We ran RPBE//r²SCAN+rVV10 on hydroxylated anatase TiO2(001), with 4.7 terminal OH per nm², after replacing 0.8 OH per nm² by Br (1.28 nm² cell) (remark: a rebuilt layer, which a real surface needn't reach) and found that its shift of the vacuum level from the unmodified surface (against the potential deep in the slab) is 0.32 eV.

We ran rev-vdW-DF2//r²SCAN+rVV10 on β-Si3N4(0001) with 6.0 NH2 and 6.0 NH per nm², after replacing 2.0 NH2 per nm² by Br (1.50 nm² cell) and found that its shift of the vacuum level from the unmodified surface (against the potential deep in the slab) is 0.91 eV.

We ran RPBE//r²SCAN+rVV10 on Si(100)-p(2×2) + 5.1 HF/nm², adsorbed on the bare buckled-dimer surface (1.18 nm² cell) (remark: a rebuilt layer, which a real surface needn't reach; r2SCAN+rVV10 missed its lab check on level shifts) and found that its shift of the vacuum level from the unmodified surface (against the potential deep in the slab) is 0.27 eV.

When initially bare monoclinic HfO2(-111), after replacing 0.8 O per nm² by 2 Cl each (1.31 nm² cell) is calculated with rev-vdW-DF2//r²SCAN+rVV10, the shift of the vacuum level from the unmodified surface (against the potential deep in the slab) is 0.31 eV.

When InGaZnO4 (amorphous, initially bare) after HCl adsorption to a surface coverage of 0.9 per square nanometer (1.16 nm² cell) is calculated with rev-vdW-DF2//r²SCAN+rVV10 (remark: one patch of a glass that a learned potential made), the shift of the vacuum level from the unmodified surface (against the potential deep in the slab) is -0.09 eV.

When hydroxylated low-quartz SiO2(0001) with 9.7 × 10^14 cm⁻² geminal silanols, after adsorbing 2.8 × 10^14 cm⁻² HF (1.44 nm² cell) is calculated with HSE06//r²SCAN+rVV10, the shift of the vacuum level from the unmodified surface (against the potential deep in the slab) is -0.03 eV.

We ran rev-vdW-DF2//r²SCAN+rVV10 on the (-111) surface of monoclinic ZrO2, bare at first, after ligand exchange of 0.8 O per nm² at a ratio of 2 Br per O (1.33 nm² cell) and found that its shift of the vacuum level from the unmodified surface (against the potential deep in the slab) is 0.41 eV.

We ran r²SCAN+rVV10 on initially bare AlN(10-10), after replacing 4.3 N per nm² by 3 Br each (0.93 nm² cell) (remark: a rebuilt layer, which a real surface needn't reach) and found that its shift of the vacuum level from the unmodified surface (against the potential deep in the slab) is 2.57 eV.

When Al2O3 (amorphous, initially bare) after HF adsorption to a surface coverage of 0.9 per square nanometer (1.11 nm² cell) is calculated with HSE06//r²SCAN+rVV10 (remark: a rebuilt layer, which a real surface needn't reach; one patch of a glass that a learned potential made), the shift of the vacuum level from the unmodified surface (against the potential deep in the slab) is 0.25 eV.

We ran RPBE//r²SCAN+rVV10 on fluorinated bixbyite In2O3(111) with 3.4 bridging F/nm², after substituting 2 F for each of 1.1 O/nm² (1.78 nm² cell) and found that its shift of the vacuum level from the unmodified surface (against the potential deep in the slab) is 0.03 eV.